DFT results

We ran LAK on Co2PdPtCu4 [P4mm] and found that its DOS within ~0.2 eV of EF is 0.668 states/eV per atom, its DOS spin polarization near EF is -57.45 % and its highest spin moment of any atom is 2.188 μB.

We ran PBEsol on Mg5Cd3S8 [P-42m] and found that its mass per unit volume is 3.181 g/cc, its nearest-neighbor distance averaged over all atoms is 2.460 angstrom, its length of lattice vector a is 5.727 angstrom and its c-axis lattice parameter is 11.38 angstrom.

We ran PET-OMat-S+D3(BJ) (machine-learned potential) on In2SeS [R3m] and found that its mean atomic volume is 27.8 Å³/atom.

We ran PBEsol on Sr3HfSn2O9 [P4/mmm] and found that its mean atomic volume is 13.5 Å³/atom.

When KLaTi2O6 [I-42m] is calculated with vdW-DF-cx (remark: doubtful: it includes the strain energy of another functional's geometry), the E_form is -3.34 eV atom⁻¹.

When Cs2ZnSeSO6 [R-3m] (+1% biaxial strain in the (0001) plane) is calculated with PBEsol, the electron effective mass is 0.55 m_e.

We ran PBE+D3(BJ) on ZrSn3S4Se4 [P3m1] ((0001) in-plane biaxial strain of -1.2%) (remark: doubtful: the gap is so narrow that the bands may be crossed or inverted) and found that its calculated direct gap Eg,dir is 0.881 eV.

We ran PET-OMAD-S (machine-learned potential) on VTa2NbN4 [P3m1] (at 6 GPa) and found that its mean atomic volume is 11.9 Å³/atom.

When Ge7SiC8 [P3m1] ((0001) in-plane biaxial strain of +1.6%) is calculated with rev-vdW-DF2, the length of lattice vector a is 3.037 angstrom, the c-axis lattice parameter is 26.46 angstrom, the mass per unit volume is 4.970 g/cc, the nearest-neighbor distance averaged over all atoms is 1.905 angstrom, the distance from silicon to the closest atom in its first coordination shell is 1.853 angstrom and the maximum first-shell bond length around silicon is 1.909 angstrom.

We ran r2SCAN on rock-salt scandium monocarbide [Fm-3m] and found that its DOS within ~0.2 eV of EF is 0.674 states/eV per atom and its mean magnitude of the group velocity on the Fermi surface is 5.954 10⁵ m/s.

When a freestanding sheet of Zr2VSe6 is calculated with BLYP, the WF is 5.28 eV.

We ran r2SCAN on Cd5HgS3Te3 [P3m1] (+2% biaxial strain in the (11-20) plane) and found that its strain energy per atom is 4.495 meV/atom and its mean in-plane stress σ∥ (positive = tensile) is 1.353 GPa.

We ran PBEsol on ScPb2TaO6 [Amm2] and found that its directionally averaged hole effective mass (harmonic mean) is 0.570 m_e, its GH is 53.35 GPa, its Young's modulus (Voigt–Reuss–Hill average) is 139.5 GPa, its νH is 0.308 and its aggregate compressional wave velocity VP is 4.629 km s⁻¹.

When a freestanding sheet of SnTeSe is calculated with r2SCAN (remark: doubtful), the WF is 5.47 eV.

We ran revPBE on Ti2SiGe [C2/m] and found that its calculated energy band gap is 0.00 eV.

We ran r2SCAN on Sc2AlN3 [Immm] (+3% biaxial strain in the (001) plane, other dimensions held) (remark: without LO-TO splitting) and found that its highest-frequency Γ mode without LO–TO splitting is 600 1/cm.